Compound; Space group; Functional; Result
monoclinic CsKNaCl3; P21/m, #11; r²SCAN+rVV10 shifted to the HSE06 gap; "n_∞ 1.57; clamped-ion dielectric permittivity ε(∞) 2.48; index of refraction at 589 nm 1.59; double refraction at long wavelengths 0.007; birefringence Δn at 589 nm 0.007; reciprocal dispersive power 49"
Mn7F16; R-3; r²SCAN+U shifted to the HSE06 gap; "n_∞ 1.87; clamped-ion dielectric permittivity ε(∞) 3.50; index of refraction at 589 nm 1.95; double refraction at long wavelengths 0.376; birefringence Δn at 589 nm 0.880; direct optical absorption onset E_onset at 1 μm⁻¹ 1.89 eV"
Li2NiCoF6; R3; r²SCAN+U shifted to the HSE06 gap; "n_∞ 1.50; clamped-ion dielectric permittivity ε(∞) 2.24; index of refraction at 589 nm 1.51; double refraction at long wavelengths 0.003; birefringence Δn at 589 nm 0.003; reciprocal dispersive power 73"
orthorhombic CsBi3Se5; Pnma, #62; r²SCAN+rVV10 shifted to the HSE06 gap; "n_∞ 3.40; clamped-ion dielectric permittivity ε(∞) 11.6; index of refraction at 589 nm 4.41; double refraction at long wavelengths 0.425; birefringence Δn at 589 nm 1.029; direct optical absorption onset E_onset at 1 μm⁻¹ 1.64 eV"
schuetteite (Hg3O2(SO4)); P3121, #152; r²SCAN+rVV10 shifted to the HSE06 gap; "n_∞ 2.00; clamped-ion dielectric permittivity ε(∞) 4.00; index of refraction at 589 nm 2.06; double refraction at long wavelengths 0.135; birefringence Δn at 589 nm 0.143; direct optical absorption onset E_onset at 1 μm⁻¹ 2.68 eV"
triclinic CaFe2NpO6; P1, #1; r²SCAN+U shifted to the HSE06 gap; "n_∞ 2.32; clamped-ion dielectric permittivity ε(∞) 5.39; index of refraction at 589 nm 2.32; double refraction at long wavelengths 0.191; birefringence Δn at 589 nm 0.722; direct optical absorption onset E_onset at 1 μm⁻¹ 1.79 eV"
NaVTcS3; P-1; r²SCAN shifted to the HSE06 gap; "n_∞ 3.85; clamped-ion dielectric permittivity ε(∞) 14.8; index of refraction at 589 nm 2.83; double refraction at long wavelengths 1.974; birefringence Δn at 589 nm 0.200; direct optical absorption onset E_onset at 1 μm⁻¹ 0.94 eV"
tetragonal Ra2FeNpO6; I4/mmm, #139; r²SCAN+U shifted to the HSE06 gap; "n_∞ 2.23; clamped-ion dielectric permittivity ε(∞) 4.97; index of refraction at 589 nm 2.37; double refraction at long wavelengths 0.041; birefringence Δn at 589 nm 0.087; direct optical absorption onset E_onset at 1 μm⁻¹ 2.50 eV"
monoclinic LiTlPuCl5; C2/c, #15; r²SCAN+rVV10 shifted to the HSE06 gap; "n_∞ 1.72; clamped-ion dielectric permittivity ε(∞) 2.96; index of refraction at 589 nm 1.75; double refraction at long wavelengths 0.042; birefringence Δn at 589 nm 0.041; reciprocal dispersive power 41"
orthorhombic TlF3; Pnma, #62; r²SCAN shifted to the HSE06 gap; "n_∞ 1.78; clamped-ion dielectric permittivity ε(∞) 3.16; index of refraction at 589 nm 1.82; double refraction at long wavelengths 0.074; birefringence Δn at 589 nm 0.073; reciprocal dispersive power 22"
monoclinic KNaLiBr3; P21/m, #11; r²SCAN+rVV10 shifted to the HSE06 gap; "n_∞ 1.65; clamped-ion dielectric permittivity ε(∞) 2.72; index of refraction at 589 nm 1.67; double refraction at long wavelengths 0.005; birefringence Δn at 589 nm 0.005; reciprocal dispersive power 38"
rhombohedral MgMnCl4; R-3m, #166; r²SCAN+U+rVV10 shifted to the HSE06 gap; "n_∞ 1.76; clamped-ion dielectric permittivity ε(∞) 3.10; index of refraction at 589 nm 1.79; double refraction at long wavelengths 0.034; birefringence Δn at 589 nm 0.037; reciprocal dispersive power 46"